Ba₂CaCdTi₂Se₈ [Pm] was studied in PET-OMat-S+D3(BJ) (machine-learned potential) (remark: doubtful: the cell and its end members may not have kept one structure), where its formation energy referenced to the P21/m phases of BaCdTiSe₄ and BaCaTiSe₄ equals 14.14 meV atom⁻¹.